compound  symmetry  case  theory  remark  enthalpy difference with respect to the I4mm structure [meV per atom]
AgAlO2  Pna21  at 8 GPa  SevenNet-l3i5 (machine-learned potential)  doubtful: it includes the strain energy of another functional's geometry  -826.0